First-principles data

## reaction CH3OH* → CH3* + OH* on Ir(111) precovered with 1.9 (EtCp) per nm², 1.61 nm² cell
RPBE//rev-vdW-DF2 results
remark: not checked against measurements
reaction energy E_rxn, non-interacting separate adsorbates: -0.16 eV